Q: What does r2SCAN give for the (0 0 1) Al1 Se2 Y3 surface (space group Immm) (slab thickness = 12.7 Å)?
A: The work function φ is 2.71 eV.

Q: What does HSE06 give for a (001) film of AuBiTe (about 10 Å thick (on the ordered crystal's own axes), with Sb for the outermost Bi)?
A: The work function φ is 4.53 eV.

Task: estimate the LDA result for the (100) surface of Ti2NiZn5 (space group I4/mmm) (9.6 Å film) (remark: doubtful).
Answer: work function φ 4.28 eV

Q: What does HSE06 give for the (11$\bar{2}$0) Al4 Co1 Ir1 Rh2 surface (space group R$\bar{3}$m) (slab thickness = 4.2 Å) (remark: doubtful)?
A: The work function φ is 4.83 eV.